Calculated properties

triclinic C10H18Br2N4S2Sn (space group P-1, No. 2) (-2.4% uniaxial strain along [010]) was studied in rVV10 (remark: doubtful: the cells may differ in a second way, such as a distortion that only some of them made, so their differences needn't come from the stated change), where its computed band gap equals 3.2 eV. Within HSE06, tetragonal MgTe (space group P42/mnm, No. 136) (+0.5% uniaxial strain along [100]) is found to have a length of lattice vector c of 4.624 angstrom, a density of 3.586 g/cm³, a mean distance to the closest neighbouring atom of 2.780 angstrom, a d_min(Mg–first shell) of 2.780 angstrom, a longest Mg–X distance (X = first-shell neighbor) of 2.815 angstrom and a strain averaged over the two transverse directions of -0.244 %. Measurements on unstrained MgTe (wurtzite, P63mc) find a density of 3.85 g/cm³. Within AM05, tetragonal IrRhZnAl (space group P42/mmc, No. 131) (remark: doubtful: it includes the strain energy of another functional's geometry) is found to have a relative energy E_rel (reference: F-43m ordering) of 10.25 meV atom⁻¹. Within PET-OMAD-S (machine-learned potential), Mo4Cu3 (space group Fmmm) (+3.6% uniaxial strain along [001], other dimensions held) is found to have a total energy per atom referenced to zero strain of 15.43 meV atom⁻¹ and a longitudinal stress in uniaxial tension (+) or compression (−) of 9.692 GPa. Within r2SCAN, Sc4RhAg3 (space group P4/mmm) is found to have a bulk modulus B of 100 GPa. Within HSE06, tetragonal TiCoNiAl (space group P4/nmm, No. 129) is found to have a density of states within about 0.4 eV of the Fermi energy of 0.521 states/eV per atom. Within Hartree-Fock, tetragonal K4WO5 (space group I4, No. 79) (remark: doubtful: the cells may differ in a second way, such as a distortion that only some of them made, so their differences needn't come from the stated change) is found to have a computed band gap of 12.1 eV. CrMn3Ni2 (space group Amm2) (+1.6% biaxial strain in the (001) plane) was studied in r2SCAN, where its reflectance (589 nm) equals 71.72 %, its 589 nm refractive index equals 3.844, its imaginary part of the refractive index at 589 nm equals 5.559, its 193 nm refractive index equals 0.870 and its imaginary part of the refractive index at 193 nm equals 2.158. orthorhombic Li3TaO4 (space group Pmn21, No. 31) (at 7.5 GPa) was studied in LDA, where its harmonic average of the effective mass of holes over crystal directions equals 2.078 mₑ. hexagonal Ru2BC (space group P-6m2, No. 187) was studied in PBEsol, where its cell volume per atom equals 10 Å^3/atom. rhombohedral BeMg4S5 (space group R3m, No. 160) was studied in PBEsol, where its harmonic average of the effective mass of holes over crystal directions equals 0.678 mₑ. trigonal AsAl4B3N8 (space group P3m1, No. 156) was studied in HSE06+D3(BJ), where its computed direct gap Eg,dir equals 1.863 eV.